Simulation summary

Task: estimate the r²SCAN+rVV10 result for the band of the torsion of OH bonded to B (mixed with the bend of OH bonded to Hf and Si; one mode per cell) at the reacting site after the step B-O-H* + Hf(NMe2)4 → B-O-Hf(NMe2)3* + HNMe2 (earlier: BCl3 binds at O-H and loses Cl as HCl, then H2O replaces the grafted group's Cl with OH, releasing HCl (twice)) on α-cristobalite SiO2(101) with 4.9 single silanols per nm² (1.6 nm² cell) (remark: not checked against measurements; the product may have lower forms; less sure, as it couples to atoms that were held).
Answer: IR band intensity per simulation cell (electric field along the surface normal) 9.2 km/mol

Q: What does PBEsol give for the band of the bend of OH bonded to Si (mixed with the Si-O stretch of OH bonded to Si; motion of the slab's own bonds; the lower in wavenumber of 2 such; one mode per cell) at the reacting site before the step O-H* + O-MoO2Cl* → (O)2MoO2* + HCl (earlier: MoO2Cl2 binds at O-H and loses Cl as HCl) on OH/H-terminated Si(100)-(2×1) (one of each per dimer, all OH on the same side of the dimer row) (1.2 nm² cell) (remark: not checked against measurements; another conformer than in r2SCAN+rVV10; rough, from few k-points)?
A: The in-plane infrared intensity I_x + I_y per cell is 72 km/mol.